First-principles data

formula, symmetry, case, functional, remark, result
wurtzite ZnO with Mg on 16.7% of the cation sites, -, "(0001) film at +3% biaxial strain, one quasi-random Zn40Mg8O48 cell, single domain", DFT-LDA, not checked against measurements, elastic tensor component C11 207 GPa; elastic tensor component C12 117 GPa; elastic tensor component C13 110 GPa; elastic tensor component C33 152 GPa; elastic tensor component C44 47 GPa
a-Si:H with 10 at.% H (H12Si108 model), -, "reaction Si-Si + HF → Si-F + H-Si of one molecule with one Si-Si bond, at one 2.49 Å bond picked for a low transition state, with the attacked Si bonded to 4 Si, and the leaving Si to 4 Si at angles of 82°, 111° and 132° to the bond", r²SCAN+rVV10, this method missed its lab check on reaction energies; a learned potential made the glass; some cells of the glass have a lower form, energy of the product minus that of the free molecule plus the empty glass -1.66 eV
Ti at the Σ13 (510)[001] symmetric tilt grain boundary in fcc Cu, -, "substituting for Cu, 1.02 solute atoms per nm²", r2SCAN meta-GGA, -, "d_min(Ti-Cu) 2.66 Å; net Bader charge of the Ti solute atom 1.43 e; grain boundary expansion relative to the clean boundary, measured along the boundary normal 0.01 Å"
antipolar orthorhombic Pbca ZrO2 with cation fractions of 3.12% indium and 3.12% tantalum, -, "stress-free, one quasi-random Zr30InTaO64 cell", DFT-LDA, not checked against measurements, calculated band gap (counting any defect levels) 3.62 eV
F on O's site in a stack of amorphous SiO2 between TiN(001) electrodes with 1.7 more O per nm², -, "2.0 Å from the electrode's outer plane at interface 1, at a site bonded to 2 Si + 1 Ti, 8.6×10¹³ per cm²", r2SCAN meta-GGA, one site in one model, "number of electrons the electrode gains from the defect, from Bader analysis -0.50; minimum bond length at the F atom (F–Si bond) 1.65 Å; net Bader charge of the F atom -0.89 e"
Lu2Ir3Si5, #72, "r2SCAN structure, axes c < a < b", DFT (PBEsol), -, Sharvin conductance per unit area through the (111) plane 0.279 ×10¹⁵ S/m²
CH2CCHCCH adsorbed on Si-terminated PtSi(011) (axes b < a < c), -, -, r²SCAN+rVV10//rev-vdW-DF2, the same calculation in rev-vdW-DF2 missed its lab check, binding energy to the surface (negative if bound) -3.79 eV; reaction energy of formation from gaseous CH4 and gaseous H2 6.54 eV
the gas-phase reaction Mo(NMe2)6 → MoH(NMe2)5 + MeN=CH2, -, -, transition-state theory on ωB97M-V, not checked against measurements, log10 of the HPL rate constant k∞ in s⁻¹ at 200 °C -11.8; log10 of the HPL rate constant k∞ in s⁻¹ at 300 °C -7.4; log10 of the HPL rate constant k∞ in s⁻¹ at 400 °C -4.3